Computed values

Calculations on Hf₃Te₂ (I4/mmm) (+1.2% isotropic strain within the (001) plane) with rVV10 yield a density of states within about 0.2 eV of the Fermi energy of 0.586 states/eV per atom, an elastic strain energy of 4.196 meV per atom and a half-trace of the in-plane stress tensor (compression negative) of 2.154 GPa.
Calculations on FeCuGa2 (P4/mmm) with v2-sregTM yield a density of states within about 0.2 eV of the Fermi energy of 0.483 states/eV per atom, an avg. Fermi velocity vF of 4.917 10⁵ m/s, a spin polarisation near the Fermi level of -27.71 % and a max. atomic spin moment ms of 1.522 μ_B.
Calculations on Sb₂TaTi₅ (P4̄m2) (uniaxial [001] strain of -2%) with MS2 (remark: doubtful: the average over energy may be far from the value at the Fermi level itself, and can even change the other way) yield a density of states within about 0.2 eV of the Fermi energy of 1.504 states/eV per atom.
Calculations on BiGaIn₄N₄ (R3m) with BEEF-vdW yield a density of states within about 0.2 eV of the Fermi energy of 0.121 states/eV per atom.
Calculations on Au (Fm-3m) (-1.2% uniaxial strain along [110]) with WC yield a density of states within about 0.2 eV of the Fermi energy of 0.291 states/eV per atom and an avg. Fermi velocity vF of 13.24 10⁵ m/s.
With DFT (r2SCAN), we obtain for Ta5Al (Cmmm) (+1.5% uniaxial strain along [010]) a density of states within about 0.2 eV of the Fermi energy of 0.941 states/eV per atom, an elastic strain energy of 2.009 meV per atom and a longitudinal stress in uniaxial tension (+) or compression (−) of 2.612 GPa.
Calculations on In₂Pu (P6/mmm) with rev-vdW-DF2 (remark: not the ground state) yield a density of states within about 0.2 eV of the Fermi energy of 2.453 states/eV per atom, an avg. Fermi velocity vF of 1.508 10⁵ m/s, a spin polarisation near the Fermi level of 74.92 % and a max. atomic spin moment ms of 5.427 μ_B.
With DFT (PBEsol), we obtain for Mo₂Nb₃Ru₂ (R3̄m) a density of states within about 0.2 eV of the Fermi energy of 0.921 states/eV per atom, a Hill-averaged shear modulus GH of 99.25 GPa, a VRH Young's modulus of 262.7 GPa, a stiffness matrix element C11 of 381.2 GPa, a stiffness matrix element C12 of 187.6 GPa and a stiffness matrix element C13 of 181.6 GPa.
Calculations on molybdenum(III) chloride (Pm3̄m) (external pressure of 0.5 GPa) with WC yield a density of states within about 0.2 eV of the Fermi energy of 1.210 states/eV per atom and an avg. Fermi velocity vF of 3.868 10⁵ m/s.
Calculations on AsCuOPd (P4/nmm) with DFT (r2SCAN) yield a density of states within about 0.2 eV of the Fermi energy of 0.531 states/eV per atom.
Calculations on AuPd₂Sn₄ (R3̄m) (external pressure of 2.5 GPa) with DFT (PBEsol) yield a density of states within about 0.2 eV of the Fermi energy of 0.333 states/eV per atom.
With hybrid DFT (HSE06), we obtain for NbO₆Sr₂Ti (C2/m) a density of states within about 0.2 eV of the Fermi energy of 0.183 states/eV per atom.